{"compound": "Ag16Hg7TiSn8Se8S24", "space_group": "Cm", "method": "r²SCAN+rVV10", "density [g/cm³]": 5.75, "energy above competing phases [meV/atom]": 59, "cohesive energy [eV/atom]": 3.19, "states at Fermi level [per eV per atom]": 0.08}
{"compound": "stibnite-type Bi2S3", "method": "r²SCAN+rVV10", "density [g/cm³]": 6.81, "energy above competing phases [meV/atom]": -83, "cohesive energy [eV/atom]": 3.30, "expt.": "density 6.78 g/cm³ (orthorhombic, 298 K), cohesive energy 2.89 eV per atom (heats of formation)"}
{"compound": "Zr2O", "space_group": "Pn-3m", "system": "no spin", "method": "DFT (r2SCAN)", "density [g/cm³]": 5.80, "cohesive energy [eV/atom]": 6.47, "states at Fermi level [per eV per atom]": 1.686}
{"compound": "SrYAgSe3", "space_group": "Cmcm", "method": "DFT (r2SCAN)", "density [g/cm³]": 5.60, "energy above competing phases [meV/atom]": 13, "cohesive energy [eV/atom]": 4.47}
{"compound": "antiperovskite Yb3SnO", "method": "DFT (r2SCAN)", "density [g/cm³]": 10.08, "energy above competing phases [meV/atom]": -69, "cohesive energy [eV/atom]": 4.21, "states at Fermi level [per eV per atom]": 0.39}
{"compound": "TbNiZn", "space_group": "P-62m", "method": "DFT (r2SCAN)", "density [g/cm³]": 8.93, "energy above competing phases [meV/atom]": 4, "states at Fermi level [per eV per atom]": 0.69}
{"compound": "MgCd16Zn16Te24Se8", "space_group": "P1", "system": "no spin", "method": "r²SCAN+rVV10", "density [g/cm³]": 5.68, "cohesive energy [eV/atom]": 2.57}
{"compound": "Er4Sb3Se", "space_group": "R-3m", "method": "r²SCAN+rVV10", "density [g/cm³]": 8.57, "energy above competing phases [meV/atom]": 12, "states at Fermi level [per eV per atom]": 0.22}
{"compound": "Sr2Ga2O5", "space_group": "Pbca", "method": "DFT (r2SCAN)", "density [g/cm³]": 5.08, "energy above competing phases [meV/atom]": -1, "cohesive energy [eV/atom]": 5.20}
{"compound": "Pu3Sb4", "space_group": "I-43d", "method": "r²SCAN+rVV10", "density [g/cm³]": 10.36, "energy above competing phases [meV/atom]": 46, "cohesive energy [eV/atom]": 4.00, "states at Fermi level [per eV per atom]": 0.59}
{"compound": "TiNi", "space_group": "P-3", "method": "DFT (r2SCAN)", "density [g/cm³]": 6.64, "energy above competing phases [meV/atom]": 34, "states at Fermi level [per eV per atom]": 0.70, "expt.": "TiNi (phase not stated): density 6.5 g/cm³ (296 K, Nitinol 55, 55 wt% Ni)"}
{"compound": "ramsdellite TiO2", "space_group": "Pnma", "system": "no spin", "method": "r²SCAN+U", "density [g/cm³]": 3.87, "expt.": "TiO2 (TiO2-R (ramsdellite), Pnma): density 3.87 g/cm³"}
{"compound": "Bi", "space_group": "Fm-3m", "system": "no spin", "method": "DFT (r2SCAN)", "density [g/cm³]": 11.08, "cohesive energy [eV/atom]": 1.98, "states at Fermi level [per eV per atom]": 0.697, "expt.": "Bi (R-3m): cohesive energy 2.17 eV per atom (heat of sublimation); Bi (rhombohedral, R-3m): density 9.8 g/cm³ (298 K)"}
{"compound": "M′-SmTaO4", "method": "DFT (r2SCAN)", "density [g/cm³]": 8.52, "energy above competing phases [meV/atom]": -69, "expt.": "SmTaO4 (C2/c): density 8.55 g/cm³ (X-ray diffraction)"}
{"compound": "CdGe3Te4", "space_group": "Pm", "method": "r²SCAN+rVV10", "density [g/cm³]": 6.42, "energy above competing phases [meV/atom]": 58, "cohesive energy [eV/atom]": 3.06, "states at Fermi level [per eV per atom]": 0.06}
{"compound": "Ba3HgIn", "space_group": "Pmc2_1", "method": "r²SCAN+rVV10", "density [g/cm³]": 5.76, "energy above competing phases [meV/atom]": 75, "cohesive energy [eV/atom]": 2.45, "states at Fermi level [per eV per atom]": 0.79}
{"compound": "Ba3SrNb2O9", "space_group": "P6_3/m", "method": "DFT (r2SCAN)", "density [g/cm³]": 5.56, "energy above competing phases [meV/atom]": -28, "cohesive energy [eV/atom]": 6.27}
{"compound": "Lu2CH2", "space_group": "P-3m1", "method": "DFT (r2SCAN)", "density [g/cm³]": 9.69, "energy above competing phases [meV/atom]": -42, "cohesive energy [eV/atom]": 4.91, "states at Fermi level [per eV per atom]": 0.08}
{"compound": "CeSnOS2", "space_group": "P4/nmm", "method": "DFT (r2SCAN)", "density [g/cm³]": 5.46, "energy above competing phases [meV/atom]": 10, "cohesive energy [eV/atom]": 5.16, "states at Fermi level [per eV per atom]": 0.89}
{"compound": "Zr3Zn3C", "space_group": "Fd-3m", "method": "DFT (r2SCAN)", "density [g/cm³]": 7.08, "energy above competing phases [meV/atom]": -8, "cohesive energy [eV/atom]": 4.72, "states at Fermi level [per eV per atom]": 0.70}
{"compound": "CaLaNiFeO6", "space_group": "Pc", "method": "DFT (r2SCAN)", "density [g/cm³]": 5.90, "energy above competing phases [meV/atom]": -6, "cohesive energy [eV/atom]": 5.63}
{"compound": "Zr6CoAs2", "space_group": "P-62m", "method": "r²SCAN+rVV10", "density [g/cm³]": 7.27, "energy above competing phases [meV/atom]": 9, "cohesive energy [eV/atom]": 6.02, "states at Fermi level [per eV per atom]": 0.77}
{"compound": "Ag2SnSeS2", "space_group": "Cmc21", "method": "DFT (r2SCAN)", "density [g/cm³]": 5.16, "energy above competing phases [meV/atom]": 13, "cohesive energy [eV/atom]": 3.20}
{"compound": "LaPdAg2", "space_group": "I4/mmm", "method": "DFT (r2SCAN)", "density [g/cm³]": 9.17, "energy above competing phases [meV/atom]": 96, "cohesive energy [eV/atom]": 3.82, "states at Fermi level [per eV per atom]": 0.44}